First-principles data

## ordered Mg0.5Zn0.5Se (No. 115), In_Mg defect, chemically ordered alloy
r2SCAN+rVV10 results
remark: this charge state isn't settled
d_min(In–Se), q = 0: 2.75 Å
off-center displacement of In (charge state 0): 0.01 Å